Calculated properties

- amorphous In-Ga mixed oxide with a molar In-to-Ga ratio of 1:1, Ga atom (bonded to 5 O; to 4 O without the defect; 3.33 Å from the defect) at an O vacancy (charge +2; the missing O was bonded to 2 In and 1 Ga; nearest metals In at 2.3 Å, In at 2.4 Å, Ga at 3.3 Å, In at 3.4 Å and In at 3.6 Å): r2SCAN (remark: such values missed their lab check; a learned potential made the glass) nuclear quadrupole coupling constant C_Q of ⁷¹Ga 28.8 MHz, η_Q 0.58
- sphalerite-type CdTe, vacancy–H complex (Vac(Te)–H(i)), defect charge +1, point group C2v: r2SCAN mean H–Cd distance over 2 neighbors of the defect H atom in a 64-site cell with one k-point 1.943 Å, total spin moment m_spin 0 Bohr magnetons
- amorphous In-Zn mixed oxide with a molar In-to-Zn ratio of 2:1, In atom (bonded to 5 O; 2.94 Å from the defect) at interstitial H (charge -1; as H on metal; nearest metals Zn at 1.6 Å, Zn at 1.8 Å, Zn at 2.9 Å, In at 2.9 Å and In at 3.1 Å): r2SCAN (remark: not checked against measurements; a learned potential made the glass; usually not the lowest form at this charge; without the cell's charged background, about 0.2 eV higher per unit of positive charge; with the core hole its sign may differ) In 1s binding energy shift in the initial-state approximation, relative to the In mean in the pristine film -0.42 eV, initial-state In 1s core-level shift (CLS) from the same atom's binding energy in the pristine structure -0.01 eV
- w-AlN, vanadium substitutional on Al, charge -1, spin 3/2, about C1 symmetry, nucleus: Al with 4 N at 1.84 to 1.91 Å, 3.14 Å from the atom with the most spin: PBEsol on HSE06 geometries aluminum-27 nuclear quadrupole coupling eQV_zz/h -4.41 MHz, N↑ − N↓ in the atom's Voronoi cell 0.017 electrons
- Al(CH3)ClF/RuAl(110) with mixed Al/Ru termination: rev-vdW-DF2 shortest interfacial Al–Ru bond, adsorbate Al to surface Ru 2.57 Å, minimum Al-Al bond length between adsorbate and surface 2.77 Å, shortest interfacial Cl–Ru bond, adsorbate Cl to surface Ru 2.51 Å, shortest interfacial F–Al bond, adsorbate F to surface Al 1.97 Å, Al–C bond length in the adsorbate 1.96 Å, C–H bond length in the adsorbate 1.10 Å
- isolated Mo adatom on Pt(111) under 3% biaxial compressive strain: r2SCAN+rVV10 (remark: this method missed its lab check on metal adatoms; the program warned about an electronic state; functionals disagree on its spin) adatom adsorption energy, E_ads = E(slab+atom) − E(slab) − E(atom) -4.118 eV
- HfSiO4 (I41/amd), Mn substitutional on Hf (Mn(Hf)), charge +2, spin 5/2, about Cs symmetry, nucleus: O with 1 Si at 1.63 Å and 2 Hf at 2.14 to 2.24 Å, 5.12 Å from the atom with the most spin, mean of 2 alike: HSE06 site-projected net spin of p character (PAW sphere) 0.046 electrons
- alpha-quartz SiO2 (P3221), Pb substitutional on Si (Pb(Si)), charge -1, spin 1/2, about C1 symmetry, nucleus: Si with 4 O at 1.57 to 1.63 Å, 3.39 Å from the atom with the most spin: r2SCAN on HSE06 geometries (remark: the isotropic part lacks core polarization) ²⁹Si a_iso -13.9 MHz, A_dip(²⁹Si) (A∥ = A_iso + 2A_dip) -1.29 MHz
- pristine Ru(0001), band of the in-plane vibration of H bonded to three Ru (mixed with the up-and-down vibration of H bonded to three Ru; the higher in wavenumber of 2 such; 3 modes per cell) at the reacting site after the step SiH3* → SiH2* + H* (earlier: SiH4 dissociates at its bond to H), cell covering 1.0 square nanometres: rev-vdW-DF2 (remark: such values missed their lab check in r2SCAN+rVV10; other bonds also changed, which the equation doesn't show; the product may have lower forms) harmonic band position averaged over modes with intensities as weights 737 cm⁻¹
- Si3N4 (P63/m), decohesion at a (10-10) layer of interstitial hydrogen atoms, β-Si3N4-type structure, 9.06 H/nm² (2 per primitive surface cell), charge-neutral cell, cleaved between atomic planes 1.24 Å apart, both faces Si-terminated, H on the relaxed cleaved surfaces: r2SCAN (remark: may depend on the slab's thickness; may be a surface state) ionization energy from the highest occupied level of the H-containing surface 3.84 eV
- amorphous In-Ga oxide (In:Ga = 3:1), defect-free: r2SCAN ΔSCF (remark: such values missed their lab check; a learned potential made the glass) change in the mean O 1s − In 3d binding-energy difference relative to crystalline In2O3, highest of 8 quenched samples 0.00 eV, 1-sigma scatter of the change in the average XPS binding energy difference O 1s − In 3d (8 quenched samples) 0.03 eV
- Si vacancy near the interface of pseudomorphic Ge on Si(001), 3.4 Å into the Si from interface 1, Si coordination 4: r2SCAN (remark: one site in one model; one charge is only metastable; a nearby site is lower; a lower state of another sort isn't counted; the defect moves or rebonds away from this site; the same calculation in HSE06 missed its lab check) ε(0/-1) − E_VBM, Ge -0.34 eV, ε(-1/-2) − E_VBM, Ge -0.31 eV
- RuSi (Pm-3m), relaxed [100] tensile loading at a fixed hydrostatic pressure of −2 GPa, stress and strain measured from equilibrium at that pressure: r2SCAN (remark: past the first instability in r2SCAN) lateral strain ε_lat parallel to [010] at 8.8% axial extension -1.9 %, lateral strain ε_lat parallel to [010] at 10% axial extension -2.3 %, lateral strain ε_lat parallel to [010] at 10.9% axial extension -2.6 %, lateral strain ε_lat parallel to [010] at 12.5% axial extension -3.2 %, lateral strain ε_lat parallel to [010] at 15% axial extension -4.2 %
- Ti–O bond cleavage in TiF3-OTi(OH)3 (a cluster model of TiO2) by HF together with H3O⁺ in aqueous solution, with 3 extra waters treated explicitly, 1 mol L⁻¹ preassembled etchant, metal first coordinates the incoming group: r2SCAN-D4/SMD//B3LYP-D4 (remark: this method missed its lab check; the metal has fewer neighbors than in many solids, so may react far more easily than its film; the metal may hold too few waters; ωB97M-V's barriers on metals are below measured ones; forms with a further bridge, which can be much lower, were left out) Gibbs free energy barrier at 25 °C (largest rise from the reactants or any preceding minimum) 57.8 kJ/mol, decadic logarithm of the Eyring–Polanyi rate per bond in s⁻¹ at 25 °C with the pre-formed etchant complex at 1 mol dm⁻³ 2.7
- Al7BN8 (Cm), Cr substitutional on Al (Cr(Al)), ordered alloy, Wyckoff position 4b, coordinated by 4 N at an average distance of 1.90 Å: G₀W₀@r2SCAN + r2SCAN relaxation energies (remark: less sure for a partly filled d or f shell; an unsure finite-size correction; the host's gap may be too narrow; not converged with the cell's size; not checked against measurements) trap level E_t − E_v (3+/2+) 0.94 eV
- gaseous TMDSO, name: 1,1,3,3-tetramethyldisiloxane: binary-encounter-Bethe (BEB) theory on G0W0 levels//ωB97X-D3(BJ) (remark: not checked against measurements) Maxwellian EII rate coefficient at kT_e = 2 eV 3.5e-16 m³/s, Maxwellian EII rate coefficient at kT_e = 3 eV 3.4e-15 m³/s, Maxwellian EII rate coefficient at kT_e = 5 eV 2.6e-14 m³/s, Maxwellian EII rate coefficient at kT_e = 10 eV 1.4e-13 m³/s
- alpha-Al2O3 (R-3c), C substitutional on Al (C(Al)), μ_tot(q = 0) = 1 μB, μ_tot(q = -1) = 0 μB: HSE06 + one-dimensional multiphonon theory (remark: it has rearranged away from the named sites; depends on where the coupling is taken; such values missed their lab check badly, and real capture can be far faster) electron capture cross section by direct multiphonon emission at 300 K for the defect in charge state 0 2e-14 cm², electron capture cross section by direct multiphonon emission at 150 K for the defect in charge state 0 2.6e-14 cm², electron capture cross section by direct multiphonon emission at 450 K for the defect in charge state 0 1.7e-14 cm², electron capture coefficient C_n at 300 K by direct multiphonon capture, initial charge state 0 3.7e-07 cm³/s, thermal activation energy of σ_n near 300 K, electron capture at q = 0 -0.01 eV
- C-type Y2O3, Si substitutional on Y (Si(Y)), on Y bonded to 6 O at 2.28 Å on average, magnetization 1 μB per cell at charge 0 and 0 μB per cell at charge -1, not the lowest-energy form at charge 0: HISS (remark: it has rearranged away from the named sites; one charge is never the lowest (negative U); the host also self-traps holes; such barriers missed their lab check, and real ones can be far lower) classical hole capture barrier at charge -1 from the configuration coordinate diagram 1.62 eV, Marcus barrier for hole capture in charge state -1 1.33 eV
- Ge(100)-(2×1), with one H on each dimer atom, etch step (*Ge)2(*GeH)Ge(OH) + HF(g) → (*Ge)(*GeH)GeF(OH) + *GeH (HF breaking the Ge-Ge back bond), 1.28 nm² cell: r2SCAN+rVV10 new Ge-F bond length in the product 1.76 Å, new Ge-H bond length in the product 1.54 Å
- monoclinic HfO2 (P21/c), Mg substitutional on Hf (Mg(Hf)), defect charge +1, spin magnetic moment 1 μ_B: r2SCAN (remark: rough, as a distortion around the defect is nearly unstable) Mg–O stretching force constant for the 7th nearest O atom 0.4 eV/Å²
- La_i in amorphous Hf41Si11N48, largest interstitial voids as initial sites, relaxed, arithmetic mean over sites: r2SCAN (remark: a learned potential made the glass) QTAIM charge of La at the equilibrium position 1.59 e, volume of the Bader basin of La at its resting site 19.7 Å^3, μ(La) at the equilibrium site 0 Bohr magnetons, shortest interatomic distance from La after relaxation 2.44 Å
- ZrAl3 (I4/mmm), D0₂₃, shear on the (001) plane in the [010] direction, remaining stress components relaxed to zero: r2SCAN true (Cauchy) shear stress when sheared by 21% 14.2 GPa, true (Cauchy) shear stress when sheared by 23.4% 14.9 GPa, true (Cauchy) shear stress when sheared by 24.5% 14.9 GPa, true (Cauchy) shear stress when sheared by 24.9% 14.9 GPa
- Ge (Fd-3m) with Zn on 3.12% of the Ge sites (1.4×10²¹ cm⁻³), periodic array of neutral dopants, at the undoped r2SCAN lattice, conduction band edge taken at L: r2SCAN (remark: not checked against measurements) Δ(E_V − E_F) due to SOC for the undoped host with rigid bands at the same hole concentration p 0.094 eV
- Hf (P63/mmc), in shear on (0001) along [1-100], other stresses relaxed: r2SCAN true (Cauchy) shear stress when sheared by 1.4% 0.87 GPa, true (Cauchy) shear stress when sheared by 3.5% 2.16 GPa, true (Cauchy) shear stress when sheared by 7% 4.12 GPa, true (Cauchy) shear stress when sheared by 10.5% 5.62 GPa, true (Cauchy) shear stress when sheared by 12.2% 6.11 GPa, true (Cauchy) shear stress when sheared by 14% 6.43 GPa